First-principles data

We ran HSE06 ΔSCF on r²SCAN+rVV10 geometries on a surface Si atom (bonded to 3 O, and to C of the adsorbate; 1.2 Å below the adsorbate-free surface's top heavy atom) beside reacted InMe3 (split into C2H6In (on O) and CH3 (on Si)) on amorphous SiO2 surface with Si-CH3 species at an areal density of 4.1 nm⁻² (coverage 0.69 per nm²) (remark: its lab check passed, but had no case like this; one small patch, and a learned potential made the glass; other products may be lower) and found that its EB(Si 2p3/2) (adsorbate-free surface E_vac = 0, calibrated to one experimental line) is 107.40 eV and its Si 2p3/2 relative binding energy (substrate line set to zero) is -0.70 eV.
We ran HSE06 ΔSCF on r²SCAN+rVV10 geometries on a surface Si atom (bonded to 3 Si, and to N of the adsorbate; level with the adsorbate-free surface's top heavy atom) beside the adsorbed product of the step Si-H* + Hf(NEtMe)4 → Si-NEtMe* + HfH(NEtMe)3 on Si(100)-(2×1), with one H on each dimer atom (coverage 0.85 per nm²) (remark: the product may have lower forms) and found that its EB(Si 2p3/2) (adsorbate-free surface E_vac = 0, calibrated to one experimental line) is 104.44 eV and its Si 2p3/2 relative binding energy (substrate line set to zero) is 0.53 eV.